Calculated properties

Crystal & Space group & System & Functional & Remark & Maximum zone-center phonon frequency (no LO-TO splitting) [cm-1] \\
\hline
rhombohedral Rb$_{3}$WO$_{3}$F$_{3}$ & No. 146 & - & PBEsol & without LO-TO splitting & 899 \\
Ge4SSeTe2 & R3m & at 3 GPa & r²SCAN & without LO-TO splitting & 241 \\